{"formula": "monoclinic ZrO2", "sg": "P21/c", "case": "Si on Zr's site next to interstitial H, charge 0, spin 1/2, about C1 symmetry, nucleus: O with 1 H at 1.00 Å and 3 Zr at 2.17 to 2.26 Å, 2.92 Å from the atom with the most spin", "xc": "r2SCAN on HSE06 geometries", "remark": "this charge is never the stable one; in a test radical the isotropic part was over 25% off the all-electron value", "¹⁷O A_iso [MHz]": -68.3, "axial component of the ¹⁷O hyperfine tensor, (A∥ − A_iso)/2 [MHz]": -14.6}
{"formula": "alpha-Al2O3", "case": "lanthanum at the aluminum position complexed with a vacancy on the oxygen sublattice, charge -1, spin 1/2, about C1 symmetry, nucleus: O with 4 Al at 1.85 to 2.08 Å, 2.95 Å from the atom with the most spin", "xc": "PBEsol on HSE06 geometries", "¹⁷O A_iso [MHz]": -27.2, "axial component of the ¹⁷O hyperfine tensor, (A∥ − A_iso)/2 [MHz]": -3.47, "e²qQ/h for ¹⁷O [MHz]": 1.78, "Voronoi atomic spin population ρ [electrons]": 0.033}
{"formula": "monoclinic HfO2", "sg": "P21/c", "case": "S on O's site next to Sr on Hf's site, charge -1, spin 1/2, on the O site with 3 Hf at a mean 2.08 Å, about C1 symmetry, nucleus: O with 3 Hf at 2.07 to 2.20 Å and 1 Sr at 2.42 Å, 3.02 Å from the atom with the most spin", "xc": "DD-PBE0 on HSE06 geometries", "remark": "this charge is never the stable one", "¹⁷O A_iso [MHz]": -8.61, "axial component of the ¹⁷O hyperfine tensor, (A∥ − A_iso)/2 [MHz]": -4.08, "e²qQ/h for ¹⁷O [MHz]": 0.94, "Voronoi atomic spin population ρ [electrons]": 0.028}